Computed values

We ran PBEsol on the (010) surface of Ca3Pd4Sn2 (space group C2/m) (4.5 Å film) (remark: doubtful) and found that its DOS within ~0.2 eV of EF is 0.425 states/eV per atom.
We ran PBEsol on the (001) surface of PtPd6Au2 (space group C2/m) (15.8 Å film) and found that its DOS within ~0.2 eV of EF is 1.673 states/eV per atom.
We ran mBEEF on a slab cut parallel to the (101) plane of Bi2Ti (with a thickness of about 9 Å) and found that its DOS within ~0.2 eV of EF is 0.693 states/eV per atom.
We ran N12 on ordered InP0.5Sb0.5(110) surface (space group Amm2) (t_film = 6.4 Å) and found that its DOS within ~0.2 eV of EF is 0.407 states/eV per atom.